Simulation summary

| formula | symmetry | theory | formation energy [eV per atom] |
|---|---|---|---|
| Ga3AsP2 | Cmc2_1, #36 | PET-OMat-S (machine-learned potential) | -0.38 |
| InSbSSe2 | P3m1, #156 | r²SCAN+D3(BJ) | -0.52 |
| Ag2AlBSe4 | I-4, #82 | PBEsol | -0.31 |
| Y4Ge2N | I4/mmm, #139 | r²SCAN+SOC | -1.17 |